We ran HSE06+SOC on In0.5625Ga0.4375P/GaAs0.5625P0.4375 on GaAs(001) and found that its conduction band lineup (second layer measured from the first layer) is 0.139 eV, its valence band lineup (first layer measured from the second layer) is -0.303 eV, its calculated energy gap of the first layer is 1.84 eV and its calculated energy gap of the second layer is 1.67 eV. We ran r2SCAN+rVV10 with HSE06 band edges on the 2D heterostructure Mo$_{x}$W$_{1-x}$Te$_{2}$ (x = 0.75)/MoSe$_{2}$ and found that its conduction band lineup (top layer measured from the bottom layer) is 0.101 eV. We ran r2SCAN+rVV10 with HSE06 band edges on P63/mmc Ti3Al(0001) on P-3m1 Ho2O2Se(0001), fit 2 (remark: this method failed a lab check: a barrier's change between two metals on one substrate; 4f levels left out) and found that its E$_{c}$ − E$_{F}$ at the interface is 0.553 eV and its E$_{F}$ − E$_{v}$ at the interface is 2.41 eV. We ran r2SCAN on CoZn$_{3}$ (P6$_{3}$/mmc) and found that its density ρ is 8.27 g cm⁻³, its energy above the lowest-energy combination of other phases is 58 meV/atom, its E$_{coh}$ is 2.29 eV/atom and its DOS(E$_{F}$) is 0.40 per eV per atom.